Simulation summary

SrCaCu4Al6 in P6/mmm; PBEsol (remark: doubtful); density of states within about 0.4 eV of the Fermi level 0.320 states/eV per atom
Cu8In3Sn in No. 8, neutral V(Cu) (site 1 of 4), 36-atom supercell; r2SCAN; mean outward shift of the defect site's first shell of neighbours -0.037 Å; largest shift of a host atom 0.057 Å
TiTaSb in I4/mmm, (001) surface, 7.1 Å film; r2SCAN; work function 3.5 eV
AgHg2AlTe4 in I-42m, Pb substituting for Ag, 1 in 4; MACE-MPA-0+D3(BJ) (machine-learned potential); substitution energy 0.8 eV
(0001)-oriented Pt6SiY2 surface in No. 166, 11.5 Å slab; r2SCAN; mean distance to the nearest neighbour 2.508 Å; distance between the film's outermost nuclei 9.192 Å; shortest distance between two atoms 2.377 Å
AsBiSc4Se2 in No. 10, S(Se) (site 2 of 2), 1 of 8 replaced; HSE06; density of states within about 0.4 eV of the Fermi level 0.328 states/eV per atom
Ga8S4SeTe3 in No. 1, neutral Te(i), 32-atom supercell; LDA; theoretical gap between filled and empty levels 0.157 eV
FeLiO3 in No. 148; WC; largest spin moment on one atom 2.151 μB